Sc4SiPS2 in I-4m2, (100) slab, 10.5 Å film by MACE-MPA-0 (machine-learned potential) -> surface energy 0.7 J/m2